Formula  System  Theory  Remark  Piezoelectric tensor element e31 [C m⁻²]  Piezoelectric tensor element e32 [C m⁻²]  Piezoelectric tensor element e15 [C m⁻²]  Piezoelectric tensor element e24 [C m⁻²]
polar orthorhombic (Pca21) ZrO2 with Gd on 12.5% of the cation sites, Ge on 6.25% of the cation sites and compensating vacancies on 3.12% of the O sites  stress-free, one quasi-random Zr26Gd4Ge2O62 cell, single domain, axis 1 the long one and 3 along the polarization as counted from fluorite  PBEsol  not checked against measurements; the polar phase is strongly distorted  1.41  -0.54  0.10  0.82
Ge,Ti-codoped polar orthorhombic Hf0.5Zr0.5O2 (Pca2₁) with 6.25% Ge and 6.25% Ti on the cation sites  cell and ions relaxed to zero stress, single Hf14Zr14Ge2Ti2O64 SQS cell, single-domain state, 1 along the long axis, 3 along P measured from the fluorite phase  r²SCAN+rVV10  not checked against measurements  -3.38  -2.34  -0.48  0.84
polar orthorhombic (Pca2_1) ZrO2, Gd on 6.25% of cation sites, Si on 3.12% of cation sites, compensating O vacancies on 1.56% of O sites  cell and ions relaxed to zero stress, single Zr29Gd2SiO63 SQS cell, single-domain state, 1 along the long axis, 3 along P measured from the fluorite phase  r²SCAN  not checked against measurements  -0.66  -1.10  0.07  0.87
polar orthorhombic (Pca21) ZrO2 with La on 12.5% of the cation sites and compensating vacancies on 3.12% of the O sites  stress-free, one quasi-random Zr28La4O62 cell, single domain, axis 1 the long one and 3 along the polarization as counted from fluorite  HSE06  not checked against measurements; the polar phase is strongly distorted  -0.70  -0.79  0.01  0.64